Computed values

Calculations on an S atom (in a molecule with no bond to the surface; bonded to 3 O and C) of intact adsorbed MeSO3H on α-cristobalite SiO2(101) with 4.9 single silanols per nm² (coverage 0.61 per nm²) with PBEsol ΔSCF on r2SCAN+rVV10 geometries (remark: not checked against measurements) yield a core-level S 2p3/2 binding-energy shift (relative to S bonded to 3 O and C in gaseous MeSO3H) of -0.56 eV.